As2SeS2, ultrathin sheet, biaxial strain ε_∥ = +2% / HSE / electron affinity 3.47 eV
orthorhombic ZrTaGe2 (space group #71) / GGA-PBE / electronic DOS in a window of about ±0.2 eV centered on the Fermi energy 0.457 states/eV per atom / avg. Fermi velocity v_F 5.923 10⁵ m/s
CoNi4Si10 (space group R-3m), -1% uniaxial strain along [0001] / GFN1-xTB (tight binding) / E_strained − E_unstrained 0.329 meV atom⁻¹ / uniaxial stress σ (positive in tension) -0.742 GPa
tetragonal LaFePtGe2 (space group #119), biaxially strained by +3% in the (001) plane / GGA-PBE / a-axis lattice constant 4.451 angstrom / unit-cell parameter c 9.952 angstrom / density 9.012 g/cm3 / average distance from each atom to its closest neighbor 2.680 angstrom / min. Ge–1NN distance 2.515 angstrom / longest Ge–neighbour distance in the first coordination sphere 2.633 angstrom